{"formula": "atomic H adsorbed on Al/Sc-terminated Al3Sc(111) precovered with 8.6 Cl per nm²", "case": "1.16 nm² cell", "xc": "r2SCAN+rVV10//rev-vdW-DF2", "remark": "the same calculation in rev-vdW-DF2 missed its lab check on clean surfaces", "formation energy (against H2(g)) [eV]": -0.38, "change in adsorption energy from the clean surface (positive if weaker) [eV]": 0.12}
{"formula": "atomic C adsorbed on N-terminated ε-TaN(10-11)", "xc": "RPBE//rev-vdW-DF2", "remark": "the same calculation in rev-vdW-DF2 missed its lab check", "formation energy (against CH4(g) and H2(g)) [eV]": 1.99}
{"formula": "CH3CH2CH2 adsorbed on Ni/Si-terminated NiSi(010) (axes b < a < c)", "xc": "r2SCAN+rVV10//rev-vdW-DF2", "remark": "the same calculation in rev-vdW-DF2 missed its lab check", "formation energy (against CH4(g) and H2(g)) [eV]": 0.92}
{"formula": "Al(acac) adsorbed on Rh(211)", "case": "acac: acetylacetonate", "xc": "RPBE//rev-vdW-DF2", "remark": "the same calculation in rev-vdW-DF2 missed its lab check", "formation energy (against Al(s), CH4(g), H2O(g) and H2(g)) [eV]": 3.26}
{"formula": "NH2NH adsorbed on Ru(0001) precovered with 9.8 F per nm²", "case": "1.02 nm² cell", "xc": "r2SCAN+rVV10//rev-vdW-DF2", "remark": "the same calculation in rev-vdW-DF2 missed its lab check on clean surfaces", "formation energy (against NH3(g) and H2(g)) [eV]": -0.54, "change in adsorption energy from the clean surface (positive if weaker) [eV]": -0.60}
{"formula": "CCCHCHCC adsorbed on Mo(321)", "xc": "rev-vdW-DF2", "remark": "this method missed its lab check", "formation energy (against CH4(g) and H2(g)) [eV]": 5.02}
{"formula": "CCC/RuSi(110) (CsCl-type, Ru/Si-terminated)", "xc": "optB88-vdW//rev-vdW-DF2", "remark": "the same calculation in rev-vdW-DF2 missed its lab check", "formation energy (against CH4(g) and H2(g)) [eV]": 6.30}
{"formula": "NCHO adsorbed on the Cu (111) facet", "xc": "r2SCAN+rVV10//rev-vdW-DF2", "remark": "the same calculation in rev-vdW-DF2 missed its lab check", "formation energy (against NH3(g), CH4(g), H2O(g) and H2(g)) [eV]": 2.47}
{"formula": "CN* on the Si-terminated RhSi(011) surface (MnP structure type, axes b < a < c)", "xc": "rev-vdW-DF2", "remark": "this method missed its lab check", "formation energy (against CH4(g), NH3(g) and H2(g)) [eV]": 2.50}
{"formula": "an interstitial O2 molecule in amorphous In-Zn oxide (In:Zn = 2:1)", "case": "at a site beside a void where it rests at charge 0 as a triplet O2 molecule, with O bonded to no metal, and O bonded to no metal, Fermi level at the conduction band minimum, against O2 gas", "xc": "HISS", "remark": "a learned potential made the glass; not checked against measurements, and a related check on crystals missed; without dispersion; one site in one model", "formation energy (charge 0) [eV]": 0.49, "formation energy (charge -1) [eV]": -0.57, "formation energy (charge -2) [eV]": -0.59}
{"formula": "Co(CH3C(O)CHC(CH2)O)(acac)2 adsorbed on Co/Si-terminated CoSi(100)", "case": "acac: acetylacetonate", "xc": "rev-vdW-DF2", "remark": "this method missed its lab check", "formation energy (against Co(s), CH4(g), H2O(g) and H2(g)) [eV]": 12.81}
{"formula": "IrCp adsorbed on Ir(111)", "xc": "r2SCAN+rVV10//rev-vdW-DF2", "remark": "the same calculation in rev-vdW-DF2 missed its lab check", "formation energy (against Ir(s), CH4(g) and H2(g)) [eV]": 5.41}
{"formula": "Ti(CH3CH(CH3)O)2 adsorbed on Al-terminated Al3Ti(110)", "xc": "r2SCAN+rVV10//rev-vdW-DF2", "remark": "the same calculation in rev-vdW-DF2 missed its lab check; may include the slab's own magnetism", "formation energy (against Ti(s), CH4(g), H2O(g) and H2(g)) [eV]": 0.68}
{"formula": "HfNBr adsorbed on the Hf/N-terminated HfN(100) surface", "xc": "rev-vdW-DF2", "remark": "this method missed its lab check", "formation energy (against Hf(s), HBr(g), NH3(g) and H2(g)) [eV]": -2.52}
{"formula": "CCHCHCHC adsorbed on Si-terminated ZrSi2(021) (axes c < a < b)", "xc": "rev-vdW-DF2", "remark": "this method missed its lab check", "formation energy (against CH4(g) and H2(g)) [eV]": 6.15}
{"formula": "Co(CO)3 adsorbed on the Co/Si-terminated CoSi2(110) surface", "xc": "r2SCAN+rVV10//rev-vdW-DF2", "remark": "the same calculation in rev-vdW-DF2 missed its lab check", "formation energy (against Co(s), CH4(g), H2O(g) and H2(g)) [eV]": 4.51}
{"formula": "interstitial H near the interface of amorphous HfO2 on amorphous InGa3Zn2O8", "case": "3.4 Å into the amorphous HfO2 from interface 2, bonded to 1 O at charge +1, bonded to 2 Hf at charge -1, Fermi level at the VBM of amorphous InGa3Zn2O8, against H2 molecules", "xc": "r2SCAN", "remark": "one site in one model; not checked against measurements", "formation energy (charge +1) [eV]": -1.92, "formation energy (charge 0) [eV]": 2.27, "formation energy (charge -1) [eV]": 3.47}
{"formula": "interstitial C near the interface of SiO2 on the polar faces of 4H-SiC", "case": "6.1 Å into the 4H-SiC from interface 2, the C face, (000-1), of 4H-SiC against SiO2, bonded to 1 C + 2 Si at charge +2, bonded to 4 Si at charge -2, Fermi level at the VBM of 4H-SiC, against graphite", "xc": "HSE06", "remark": "one site in one model; a lower state of another sort isn't counted; not checked against measurements", "formation energy (charge +2) [eV]": 4.06}
{"formula": "interstitial hydrogen near the interface between amorphous Al2O3 and the underlying amorphous SiO2", "case": "z = 2.5 Å into a-Al2O3 (z = 0 at interface 2), nearest bonded atoms 1 O at q = +1 and 2 Al at q = -1, ε_F = ε_VBM of a-Al2O3, μ set by molecular H2", "xc": "HSE06", "remark": "one site in one model; not checked against measurements", "formation energy (charge 0) [eV]": 2.46, "formation energy (charge -1) [eV]": 4.55}
{"formula": "oxygen interstitial defect in a-In-Zn-O, In/Zn = 1/1", "case": "peroxide configuration when the defect charge is 0, one O coordinated by Zn (2.12 Å) and In (2.19 Å), the other by three In (2.25, 2.34, 2.55 Å), Fermi energy at the conduction band edge, referenced to ½O2", "xc": "HSE06 (relaxed in HSE06)", "remark": "a learned potential made the glass; not checked against measurements, and a related check on crystals missed; one site in one model", "formation energy (charge 0) [eV]": 0.65}
{"formula": "cyclo[C(CH2CH3)CH2CH2CH2CH2]* on Si-terminated IrSi(011) (lattice axes b < a < c)", "xc": "r2SCAN+rVV10//rev-vdW-DF2", "remark": "the same calculation in rev-vdW-DF2 missed its lab check", "formation energy (against CH4(g) and H2(g)) [eV]": 4.44}
{"formula": "interstitial O in amorphous In-Ga-Zn-O with an In:Ga:Zn atomic ratio of 1:1:2", "case": "site relaxing to a peroxide at q = 0, first O: d(O–Ga) = 1.94 Å, d(O–Zn) = 1.98, 2.24 Å, second O: d(O–Zn) = 2.09, 2.22 Å, E_F = E_CBM, μ_O = ½E(O2)", "xc": "HSE06", "remark": "a learned potential made the glass; not checked against measurements, and a related check on crystals missed; a single hole may be bound too weakly; one site in one model", "formation energy (charge -1) [eV]": 0.17}
{"formula": "SiOCH(CH2N(CH3)2)(CH3)(ad) on the (100) face of delta-phase Ni2Si ending in a layer of Ni (b axis shortest, c axis longest)", "xc": "optB88-vdW//rev-vdW-DF2", "remark": "the same calculation in rev-vdW-DF2 missed its lab check", "formation energy (against CH4(g), NH3(g), H2O(g), SiH4(g) and H2(g)) [eV]": 1.73}
{"formula": "chlorine interstitial defect in a-In-Zn-O, In/Zn = 1/5", "case": "mean across sites, E_F at CBM, reservoir ½Cl2", "xc": "HISS", "remark": "a learned potential made the glass; not checked against measurements", "formation energy (charge -1) [eV]": -1.43}
{"formula": "MoF adsorbate on a tetragonal MoSi2(112) slab with Si termination and a pre-existing F adlayer of 12.1 atoms nm⁻²", "case": "periodic surface cell of 1.24 square nanometres", "xc": "r2SCAN+rVV10//rev-vdW-DF2", "remark": "the same calculation in rev-vdW-DF2 missed its lab check on clean surfaces; the surface itself rearranges; may include a further rebuilding of the surface", "formation energy (against Mo(s), HF(g) and H2(g)) [eV]": -0.44}
{"formula": "CHCC adsorbed on W(110)", "xc": "rev-vdW-DF2", "remark": "this method missed its lab check", "formation energy (against CH4(g) and H2(g)) [eV]": 2.41}
{"formula": "interstitial O in amorphous In-Ga-Zn-O with an In:Ga:Zn atomic ratio of 2:1:1", "case": "peroxide configuration when the defect charge is 0, one O coordinated by Ga (2.01 Å) and In (2.18 Å), the other by three In (2.20, 2.21, 2.60 Å), Fermi energy at the conduction band edge, referenced to ½O2", "xc": "HISS", "remark": "a learned potential made the glass; not checked against measurements, and a related check on crystals missed; a single hole may be bound too weakly; one site in one model", "formation energy (charge -1) [eV]": 0.04}
{"formula": "single O2 molecule in an interstitial position in amorphous 5:1 In-Zn oxide", "case": "cavity-adjacent position occupied in the 0 charge state by spin-triplet O2, both O atoms uncoordinated by metal, ε_F at the CBM, chemical potential taken from O2 gas", "xc": "HISS", "remark": "a learned potential made the glass; not checked against measurements, and a related check on crystals missed; without dispersion; one site in one model", "formation energy (charge 0) [eV]": 1.17, "formation energy (charge -2) [eV]": -0.82}
{"formula": "oxygen interstitial defect in a-In-Zn-O, In/Zn = 1/3", "case": "at a site where it rests at charge 0 as a peroxide ion, with O bonded to Zn at 2.00 Å, Zn at 2.08 Å, Zn at 2.22 Å, and O bonded to Zn at 2.04 Å, In at 2.13 Å, Zn at 2.13 Å, Fermi level at the conduction band minimum, against ½O2", "xc": "DD-PBE0", "remark": "a learned potential made the glass; not checked against measurements, and a related check on crystals missed; one site in one model", "formation energy (charge 0) [eV]": 1.00, "formation energy (charge -2) [eV]": -0.76}
{"formula": "Ni(CH2CHCH)Cp adsorbed on Ni(111)", "xc": "RPBE//rev-vdW-DF2", "remark": "the same calculation in rev-vdW-DF2 missed its lab check", "formation energy (against Ni(s), CH4(g) and H2(g)) [eV]": 10.36}
{"formula": "substitutional N at the O site in a-InGaZnO with In:Ga:Zn = 3:2:1", "case": "O site originally coordinated by two Ga (1.86, 1.95 Å) and one In (2.15 Å), Fermi level at the CBM, referenced to ½N2 and ½O2", "xc": "r2SCAN", "remark": "a learned potential made the glass; not checked against measurements, and a related check on crystals missed; one site in one model", "formation energy (charge +1) [eV]": 4.92, "formation energy (charge -1) [eV]": 4.04}
{"formula": "NiCp adsorbed on Al/Ni-terminated NiAl(110) precovered with 12.8 Al per nm²", "case": "periodic surface cell of 0.94 square nanometres", "xc": "optB88-vdW//rev-vdW-DF2", "remark": "the same calculation in rev-vdW-DF2 missed its lab check on clean surfaces", "formation energy (against Ni(s), CH4(g) and H2(g)) [eV]": 4.20, "change in adsorption energy from the clean surface (positive if weaker) [eV]": -0.72}